First-principles data

Within r²SCAN, an In atom (bonded to 6 O; to 5 O without the defect; 2.61 Å from the defect) at interstitial H (charge +1; as a hydroxyl; nearest metals In at 2.5 Å, Zn at 2.6 Å, In at 2.6 Å, Zn at 2.7 Å and Ga at 2.9 Å) in low-density a-InGaZnO4 (ρ = 5.53 g/cm³) (remark: such values missed their lab check, which had only other elements; a learned potential made the glass; includes a lasting rearrangement of the glass) is found to have a quadrupole coupling C_Q of ¹¹⁵In of 187 MHz and a field-gradient asymmetry η of 0.42.